Computed values

## O1 Zn1, substitutional Ga impurity at the Zn site neighboring a substitutional Cu impurity at the Zn site (Ga_Zn–Cu_Zn), charge +1, spin 1/2, about C1 symmetry, nucleus: Cu with 4 O at 1.91 to 2.20 Å, part of the defect and with the most spin
HSE06 results
remark: transition-metal guests' couplings missed their lab check; the orbital term is left out, and may be large
axial ⁶³Cu hyperfine coupling b (A∥ = a + 2b): -289 MHz